Simulation summary

Task: estimate the HSE06 result for gold on a lattice site in c-silicon (charge +1, spin 1, about Cs symmetry, nucleus: Si with 4 Si at 2.34 to 2.37 Å, 3.92 Å from the atom with the most spin) (remark: the ground state is unsure; the isotropic part lacks core polarization).
Answer: isotropic hyperfine interaction with the ²⁹Si nucleus -5.54 MHz and anisotropic ²⁹Si hyperfine constant b (A∥ = a + 2b) -1.99 MHz